Calculated properties

[r²SCAN] hexagonal Y₃Al₂Si₄ (space group P6̄m2): ω_log (r2SCAN) = 17.9 meV, defect-free London length λL with the r2SCAN functional = 62 nm, clean-limit coherence length (r2SCAN) = 123 nm, relative spread of the superconducting gap Δk across the Fermi surface in r2SCAN = 51 %, λ⟨ω²⟩ (r2SCAN) = 408 meV²
[r²SCAN] rock-salt TaC (space group Fm3̄m): ω_log (r2SCAN) = 19.7 meV, defect-free London length λL with the r2SCAN functional = 33 nm, clean-limit coherence length (r2SCAN) = 58 nm, relative spread of the superconducting gap Δk across the Fermi surface in r2SCAN = 26 %, λ⟨ω²⟩ (r2SCAN) = 1237 meV²
[r²SCAN] BaLa7Bi8 (space group Fm-3m): ω_log (r2SCAN) = 9.6 meV, λ × mean-squared phonon energy = 21 meV²
[r²SCAN] cubic Sr₂RhH₆ (space group Fm3̄m): ω_log (r2SCAN) = 49.7 meV, λ⟨ω²⟩ (r2SCAN) = 2492 meV²
[r²SCAN] Sr2Ir5B4 (space group Fmmm): ω_log (r2SCAN) = 24.9 meV, defect-free London length λL with the r2SCAN functional = 74 nm, clean-limit coherence length (r2SCAN) = 46 nm, relative spread of the superconducting gap Δk across the Fermi surface in r2SCAN = 82 %, λ⟨ω²⟩ (r2SCAN) = 1105 meV²
[r²SCAN] hexagonal LaMgCd (space group P6̄m2): ω_log (r2SCAN) = 7.1 meV, defect-free London length λL with the r2SCAN functional = 67 nm, clean-limit coherence length (r2SCAN) = 102 nm, relative spread of the superconducting gap Δk across the Fermi surface in r2SCAN = 79 %, λ⟨ω²⟩ (r2SCAN) = 81 meV², thermodynamic critical field μ₀H_c(T = 0 K) = 37 mT
[r²SCAN] tetragonal BaIrSi₃ (space group I4mm): ω_log (r2SCAN) = 19.7 meV, defect-free London length λL with the r2SCAN functional = 58 nm, clean-limit coherence length (r2SCAN) = 524 nm, relative spread of the superconducting gap Δk across the Fermi surface in r2SCAN = 39 %, λ⟨ω²⟩ (r2SCAN) = 281 meV²
[r²SCAN] orthorhombic ZrAl₂B₄ (space group Immm): ω_log (r2SCAN) = 36.5 meV, defect-free London length λL with the r2SCAN functional = 49 nm, clean-limit coherence length (r2SCAN) = 94 nm, relative spread of the superconducting gap Δk across the Fermi surface in r2SCAN = 70 %, λ⟨ω²⟩ (r2SCAN) = 1425 meV²